According to GGA-PBEsol, CaBi2O6 (P-31m) has a static dielectric constant of 12.2.

At the r²SCAN level, KNa2PO3S (Cm) (-1% biaxial strain in the (001) plane) shows a static dielectric constant of 6.2.

At the GGA-PBEsol level, NaSrAs (F-43m) shows a static dielectric constant of 10.3.

At the GGA-PBEsol level, KAlSeTe (I2_12_12_1) (+3.6% uniaxial strain along [010]) shows a static dielectric constant of 10.7.

According to r²SCAN, MgCd2PClI2 (Pm) has a static dielectric constant of 7.8.

According to r²SCAN, SrAcAlO4 (I4mm) has a static dielectric constant of 18.1.

According to GGA-PBEsol, Ba2CuO2F (R-3m) (+1% biaxial strain in the (0001) plane) has a static dielectric constant of 13.1.

According to r²SCAN, BAl2N3 (Cc) (-1% biaxial strain in the (100) plane) has a static dielectric constant of 8.9.

According to r²SCAN+D3(BJ), MgAl2Se4 (I-42m) (+1.5% biaxial strain in the (001) plane) has a static dielectric constant of 7.5.

At the r²SCAN+D4 level, K3NaCl4 (Cmmm) shows a static dielectric constant of 5.5.

According to r²SCAN, Na2ScInCl6 (R3) has a static dielectric constant of 10.2.

At the r²SCAN level, BeZn3Te3S (Cm) shows a static dielectric constant of 10.0.

At the GGA-PBEsol level, Y6MoO12 (R-3) (+3% shear strain between [11-20] and [1-100]) shows a static dielectric constant of 28.0.

At the GGA-PBEsol level, antifluorite magnesium methanide shows a static dielectric constant of 16.6.

According to GGA-PBEsol, CdScInO4 (Imma) has a static dielectric constant of 13.8.

At the r²SCAN+D3(BJ) level, BeZn3SeTe2S (Pmm2) shows a static dielectric constant of 9.5.

According to r²SCAN+D4, cadmium gallium oxide (P-42m) (+1.2% biaxial strain in the (001) plane) has a static dielectric constant of 7.5.

According to GGA-PBEsol, Na2BeGeSe3S (P1) (+0.75% biaxial strain in the (001) plane) has a static dielectric constant of 10.7.

At the GGA-PBEsol level, K2PtS2 (Cmc2_1) shows a static dielectric constant of 9.1.

At the r²SCAN level, CsRbCa2Sb2 (P4mm) shows a static dielectric constant of 10.5.

According to GGA-PBEsol, Rb2SrSnS4 (I-42m) has a static dielectric constant of 8.9.

At the r²SCAN level, bismuth orthotantalate (Pnc2) shows a static dielectric constant of 44.6. In the lab, BiTaO4 (phase not stated) shows a static permittivity of 43.5 (ceramic, microwave frequency).

At the GGA-PBEsol level, CaMgSn2O6 (Imm2) shows a static dielectric constant of 38.2.

At the r²SCAN level, K2SnSe3 (P-1) (-1.5% biaxial strain in the (001) plane) shows a static dielectric constant of 7.8.